Simulation summary

Task: estimate the HSE06 hybrid DFT result for a C atom (bonded to 1 C at 1.42 Å and 2 Si at 1.71 to 1.83 Å; bonded to the added C; 4.4 Å into the 4H-SiC from the interface at the Si face (0001) of 4H-SiC) at interstitial C (charge -1; spin moment 1 μB; 3.1 Å into the 4H-SiC from the interface at the Si face (0001) of 4H-SiC) in a stack of SiO2 on the basal planes of 4H-SiC (remark: one small model of the interface).
Answer: IAO atomic charge of carbon in the electronic ground state -0.72 e